Simulation summary

| Crystal | Symmetry | Case | Theory | E_vac − E_VBM [eV] |
|---|---|---|---|---|
| orthorhombic RbAlS₂ | Ama2, #40 | (1 1 0) surface plane, 13.1 Å film | DFT-LDA | 5.48 |
| AgBr3 | R-3m | (11-20) surface, 6.3 Å film | SCAN+rVV10 | 6.54 |